## substrate-free film of 6 cation layers cut parallel to (0001) from a wurtzite-type GaN crystal (P63mc), 2×2 cell, with 1 × (OH⁻ added on the positive face and H⁺ added on the negative face) per 35 Å² cell
r2SCAN+rVV10 results
remark: not checked against measurements; without spin, though a triplet is lower in r2SCAN+rVV10; it may have no barrier to the lower form; only metastable
average bond distance in metal layer 1 counting from the positively polarised surface: 1.951 Å
average bond distance in metal layer 2 counting from the positively polarised surface: 1.940 Å
average bond distance in metal layer 3 counting from the positively polarised surface: 1.943 Å
average bond distance in metal layer 4 counting from the positively polarised surface: 1.943 Å
average bond distance in metal layer 5 counting from the positively polarised surface: 1.939 Å
average bond distance in metal layer 6 counting from the positively polarised surface: 1.911 Å

## freestanding (100)-oriented tetragonal HfO2 (P42/nmc) thin film with a thickness of 8 cation layers, indexed on a 3.6 × 3.6 × 5.2 Å cell, with 1 × (O replaced by 2 F) on each face per 37 Å² cell
r2SCAN+rVV10 results
remark: not checked against measurements; it may have no barrier to the lower form; only metastable
average bond length in cation layer 1 from the surface (averaged over both surfaces): 2.068 Å
average bond length in cation layer 2 from the surface (averaged over both surfaces): 2.148 Å
average bond length in cation layer 3 from the surface (averaged over both surfaces): 2.137 Å
average bond length in cation layer 4 from the surface (averaged over both surfaces): 2.146 Å

## substrate-free film of 7 cation layers cut parallel to (0001) from a wurtzite-type ZnO crystal (P63mc), 2×2 cell, with 2 × (OH⁻ added on the positive face and H⁺ added on the negative face) per 36 Å² cell
r2SCAN+rVV10 results
remark: not checked against measurements
average bond distance in metal layer 1 counting from the positively polarised surface: 2.029 Å
average bond distance in metal layer 2 counting from the positively polarised surface: 1.974 Å
average bond distance in metal layer 3 counting from the positively polarised surface: 1.971 Å
average bond distance in metal layer 4 counting from the positively polarised surface: 1.971 Å
average bond distance in metal layer 5 counting from the positively polarised surface: 1.971 Å
average bond distance in metal layer 6 counting from the positively polarised surface: 1.972 Å